First-principles data

## a-In–Ga–Zn–O with cation ratio In:Ga:Zn = 4:1:1, Zn atom (neighbours O at 1.89, 1.94, 1.97 and 2.03 Å; nearest metal Zn at 2.88 Å), defect-free, quenched sample 2
r2SCAN ΔSCF results
remark: not checked against measurements; a learned potential made the glass
core-level Zn 2p binding-energy shift (relative to its element's mean in the defect-free film): -0.34 eV

## a-Al<sub>2</sub>O<sub>3</sub>/a-InGaZn<sub>4</sub>O<sub>7</sub> stack, Zn atom (bonded to 3 O at 1.86 to 1.93 Å; 3.3 Å from the defect's centre; 1.6 Å into the amorphous InGaZn4O7 from the interface) at an O vacancy with 2 N in place of 2 O beside it (charge 0; 1.3 Å into the amorphous Al2O3 from the interface) in a stack
r2SCAN ΔSCF on HSE06 geometries results
remark: atoms' shifts narrowly missed their lab check; one small model of the interface; includes a wider rearrangement of the stack; atoms move off their sites
core-level Zn 2p binding-energy shift (relative to the mean line inside the amorphous InGaZn4O7 without the defect): 0.58 eV

## amorphous InGaZnO<sub>4</sub> with a low mass density of 4.75 g cm⁻³, Zn atom (with a share of the trapped electrons; neighbours O at 1.92 and 2.02 Å; nearest metal Zn at 2.32 Å; 4.16 Å from the defect) at interstitial H (charge -1; as a hydroxyl; nearest metals Zn at 2.4 Å, Zn at 2.4 Å, Zn at 2.5 Å, Zn at 2.5 Å and Ga at 2.6 Å)
HSE06 ΔSCF on r2SCAN geometries results
remark: not checked against measurements; a learned potential made the glass; it may ionize in a larger cell; metals trap two of the electrons, and in HSE06 such forms are almost never as stable as charge +1; without the cell's charged background, about 0.2 eV higher per unit of positive charge
core-level Zn 2p binding-energy shift (relative to its element's mean in the defect-free film): -0.45 eV

## a-In–Ga–Zn–O with cation ratio In:Ga:Zn = 2:1:2, Zn atom (neighbours O at 1.97, 2.01 and 2.03 Å; H at 1.61 Å; nearest metal Ga at 3.05 Å; 1.61 Å from the defect) at an O vacancy holding two H (charge +2; as one H on metal and a hydroxyl; the missing O was bonded to 2 In, 1 Ga and 1 Zn; nearest metals Zn at 1.9 Å, In at 2.2 Å, Ga at 2.4 Å, In at 2.6 Å and Zn at 3.2 Å)
r2SCAN ΔSCF results
remark: not checked against measurements; a learned potential made the glass; without the cell's charged background, about 0.2 eV higher per unit of positive charge
core-level Zn 2p binding-energy shift (relative to its element's mean in the defect-free film): 0.48 eV

## amorphous HfO2 on amorphous InGaZn4O7, Zn atom (bonded to 5 O at 2.04 to 2.17 Å; 1.7 Å into the amorphous HfO2 from the interface) in a stack
HSE06 ΔSCF results
remark: atoms' shifts narrowly missed their lab check; one small model of the interface; includes this model's interface dipole
core-level Zn 2p binding-energy shift (relative to the mean line inside the amorphous InGaZn4O7): -0.21 eV

## a-In–Ga–Zn–O with cation ratio In:Ga:Zn = 1:1:2, Zn atom (with a share of the trapped electrons; neighbours O at 1.95, 2.03 and 2.03 Å; nearest metal Zn at 2.40 Å; 1.72 Å from the defect) at an O vacancy (charge 0; the missing O was bonded to 1 In, 1 Ga and 2 Zn; nearest metals Zn at 1.6 Å, Zn at 1.7 Å, In at 2.1 Å, Ga at 2.9 Å and Ga at 3.7 Å)
HSE06 ΔSCF on r2SCAN geometries results
remark: not checked against measurements; a learned potential made the glass; includes a lasting rearrangement of the glass
core-level Zn 2p binding-energy shift (relative to its element's mean in the defect-free film): -0.46 eV

## wurtzite ZnO [P63mc], Te on O's site, charge 0, atom: Zn with 3 O at 1.96 Å and 1 Te at 2.47 Å, 2.5 Å from the defect
r2SCAN ΔSCF results
remark: such values missed their lab check, which had only other elements
core-level Zn 2p binding-energy shift (relative to the perfect crystal): 0.23 eV
initial-state part of the Zn 2p shift (relative to the perfect crystal): 0.71 eV
final-state (screening) part of the Zn 2p shift (relative to the perfect crystal): -0.48 eV

## amorphous In-Ga-Zn oxide (In:Ga:Zn = 4:2:3), Zn atom (neighbours O at 1.89, 1.96, 1.99 and 2.03 Å; nearest metal Zn at 2.94 Å), defect-free, quenched sample 6
LAK ΔSCF on r2SCAN geometries results
remark: not checked against measurements; a learned potential made the glass
core-level Zn 2p binding-energy shift (relative to its element's mean in the defect-free film): -0.30 eV

## amorphous In-Ga-Zn oxide (In:Ga:Zn = 2:1:1), Zn atom (neighbours O at 1.91, 1.93 and 1.99 Å; H at 1.73 Å; nearest metal Zn at 2.94 Å; 1.73 Å from the defect) at an O vacancy holding one H (charge -1; as H on metal; the missing O was bonded to 3 In and 1 Zn; nearest metals Zn at 1.9 Å, In at 2.2 Å, In at 2.2 Å, In at 2.8 Å and Zn at 3.5 Å)
LAK ΔSCF on r2SCAN geometries results
remark: not checked against measurements; a learned potential made the glass; it may ionize in a larger cell; metals trap two of the electrons, and in HSE06 such forms are almost never as stable as charge +1; without the cell's charged background, about 0.2 eV higher per unit of positive charge
core-level Zn 2p binding-energy shift (relative to its element's mean in the defect-free film): 0.25 eV

## amorphous In-Ga-Zn oxide (In:Ga:Zn = 3:1:2), Zn atom (neighbours O at 1.90, 1.93, 1.98 and 2.00 Å; nearest metal In at 2.74 Å; 3.99 Å from the defect) at interstitial H (charge +1; as a hydroxyl; nearest metals In at 2.6 Å, In at 2.6 Å, In at 2.7 Å, Ga at 2.8 Å and Ga at 2.9 Å)
LAK ΔSCF on r2SCAN geometries results
remark: not checked against measurements; a learned potential made the glass; without the cell's charged background, about 0.2 eV higher per unit of positive charge
core-level Zn 2p binding-energy shift (relative to its element's mean in the defect-free film): -0.53 eV

## a-In–Ga–Zn–O with cation ratio In:Ga:Zn = 1:3:6, Zn atom (with a share of the trapped electrons; neighbours O at 2.00, 2.07 and 2.21 Å; nearest metal Zn at 2.58 Å; 1.59 Å from the defect) at an O vacancy (charge 0; the missing O was bonded to 1 Ga and 3 Zn; nearest metals Zn at 1.4 Å, Zn at 1.6 Å, Zn at 2.0 Å, Ga at 2.5 Å and Zn at 2.9 Å)
LAK ΔSCF on r2SCAN geometries results
remark: not checked against measurements; a learned potential made the glass
core-level Zn 2p binding-energy shift (relative to its element's mean in the defect-free film): 0.07 eV

## amorphous In-Zn oxide (In:Zn = 1:1), metal atom (of those within 4 Å) whose 1s level changes most at interstitial H (charge +1)
HSE06 ΔSCF on r2SCAN geometries results
remark: not checked against measurements; a learned potential made the glass; without the cell's charged background, about 0.2 eV higher per unit of positive charge; some sites aren't minima in HSE06; some sites include a lasting rearrangement of the glass
core-level Zn 2p binding-energy shift (relative to its element's mean in the defect-free film, mean over 7 sites where that is Zn): 0.17 eV
core-level Zn 2p binding-energy shift (relative to its element's mean in the defect-free film, lowest of 7 sites where that is Zn): -0.22 eV
core-level Zn 2p binding-energy shift (relative to its element's mean in the defect-free film, highest of 7 sites where that is Zn): 0.56 eV

## amorphous In-Ga-Zn oxide (In:Ga:Zn = 1:1:4), Zn atom (neighbours O at 1.91, 2.02 and 2.03 Å; H at 1.67 Å; nearest metal Zn at 2.86 Å; 1.67 Å from the defect) at an O vacancy holding two H (charge 0; as two H on metals; the missing O was bonded to 1 Ga and 2 Zn; nearest metals Zn at 1.8 Å, Zn at 1.9 Å, Ga at 2.4 Å, Zn at 3.3 Å and Ga at 3.3 Å)
LAK ΔSCF on r2SCAN geometries results
remark: not checked against measurements; a learned potential made the glass
core-level Zn 2p binding-energy shift (relative to its element's mean in the defect-free film): 0.46 eV

## a-In–Ga–Zn–O with cation ratio In:Ga:Zn = 3:1:1, Zn atom (neighbours O at 1.97, 2.03, 2.07 and 2.19 Å; H at 1.86 Å; nearest metal Zn at 2.96 Å; 1.79 Å from the defect) at an O vacancy holding one H (charge +1; as H on metal; the missing O was bonded to 2 In and 2 Zn; nearest metals Zn at 1.8 Å, In at 2.2 Å, Zn at 2.6 Å, In at 3.1 Å and Ga at 3.1 Å)
HSE06 ΔSCF on r2SCAN geometries results
remark: not checked against measurements; a learned potential made the glass; without the cell's charged background, about 0.2 eV higher per unit of positive charge
core-level Zn 2p binding-energy shift (relative to its element's mean in the defect-free film): 0.14 eV

## amorphous gallium zinc oxide with an atomic Ga:Zn ratio of 1:5, Zn atom (with a share of the trapped electrons; neighbours O at 1.92, 1.96 and 2.31 Å; nearest metal Ga at 2.60 Å; 1.61 Å from the defect) at an O vacancy (charge 0; the missing O was bonded to 1 Ga and 2 Zn; nearest metals Ga at 1.6 Å, Zn at 1.6 Å, Zn at 1.7 Å, Zn at 3.2 Å and Ga at 3.3 Å)
LAK ΔSCF on r2SCAN geometries results
remark: not checked against measurements; a learned potential made the glass
core-level Zn 2p binding-energy shift (relative to its element's mean in the defect-free film): 0.41 eV

## a-HfO<sub>2</sub>/a-InGaZnO<sub>4</sub> stack, Zn atom (bonded to 3 O at 1.84 to 2.00 Å; 0.5 Å into the amorphous InGaZnO4 from the interface) in a stack
PBEsol ΔSCF on HSE06 geometries results
remark: atoms' shifts narrowly missed their lab check; one small model of the interface
core-level Zn 2p binding-energy shift (relative to the mean line inside the amorphous InGaZnO4): -0.33 eV
initial-state part of the Zn 2p shift (relative to the mean line inside the amorphous InGaZnO4): -0.18 eV
final-state (screening) part of the Zn 2p shift (relative to the mean line inside the amorphous InGaZnO4): -0.15 eV

## a-In–Ga–Zn–O with cation ratio In:Ga:Zn = 1:3:2, Zn atom (neighbours O at 1.90, 1.90 and 1.96 Å; nearest metal Zn at 2.74 Å; 2.41 Å from the defect) at an O vacancy (charge +2; the missing O was bonded to 1 In, 1 Ga and 1 Zn; nearest metals Zn at 2.4 Å, In at 2.9 Å, Ga at 3.2 Å, Ga at 3.3 Å and Ga at 3.4 Å)
HSE06 ΔSCF on r2SCAN geometries results
remark: not checked against measurements; a learned potential made the glass; without the cell's charged background, about 0.2 eV higher per unit of positive charge
core-level Zn 2p binding-energy shift (relative to its element's mean in the defect-free film): 0.98 eV

## amorphous gallium zinc oxide with an atomic Ga:Zn ratio of 1:1, Zn atom (with a share of the trapped electrons; neighbours O at 1.99, 2.00 and 2.06 Å; nearest metal Ga at 2.43 Å; 1.84 Å from the defect) at an O vacancy (charge 0; the missing O was bonded to 2 Ga and 1 Zn; nearest metals Ga at 1.4 Å, Zn at 1.8 Å, Ga at 2.1 Å, Ga at 3.3 Å and Zn at 3.3 Å)
HSE06 ΔSCF on r2SCAN geometries results
remark: not checked against measurements; a learned potential made the glass
core-level Zn 2p binding-energy shift (relative to its element's mean in the defect-free film): -0.03 eV

## amorphous indium zinc oxide with an atomic In:Zn ratio of 1:3, Zn atom (neighbours O at 1.94, 1.98 and 2.01 Å; H at 1.64 Å; nearest metal Zn at 2.90 Å; 1.64 Å from the defect) at an O vacancy holding one H (charge +1; as H on metal; the missing O was bonded to 2 In and 1 Zn; nearest metals Zn at 1.8 Å, In at 2.1 Å, Zn at 2.7 Å, In at 2.7 Å and Zn at 2.9 Å)
r2SCAN ΔSCF results
remark: not checked against measurements; a learned potential made the glass; includes a lasting rearrangement of the glass; without the cell's charged background, about 0.2 eV higher per unit of positive charge
core-level Zn 2p binding-energy shift (relative to its element's mean in the defect-free film): 0.16 eV

## amorphous SiO2 on amorphous InGaZnO4 (model 2), Zn atom (bonded to 3 O at 1.86 to 1.91 Å; 0.9 Å into the amorphous InGaZnO4 from the interface) in a stack
PBEsol ΔSCF on HSE06 geometries results
remark: atoms' shifts narrowly missed their lab check; one small model of the interface
core-level Zn 2p binding-energy shift (relative to the mean line inside the amorphous InGaZnO4): 1.22 eV
initial-state part of the Zn 2p shift (relative to the mean line inside the amorphous InGaZnO4): 1.04 eV
final-state (screening) part of the Zn 2p shift (relative to the mean line inside the amorphous InGaZnO4): 0.18 eV